Q: What does DFT-HSE06 give for silver substituting for cadmium (Ag_Cd) in CdMgSSe (P3m1) (1 in 9) (remark: doubtful)?
A: The total magnetization of the cell is 1 Bohr magnetons and the largest local magnetic moment (spin contribution) is 0.245 Bohr magnetons.

Task: estimate the DFT-r2SCAN result for a neutral tin vacancy (V_Sn) (site 1 of 2) in GeO8Sn3 (Immm) (24-atom cell).
Answer: total magnetization of the cell 4 Bohr magnetons and largest local magnetic moment (spin contribution) 0.548 Bohr magnetons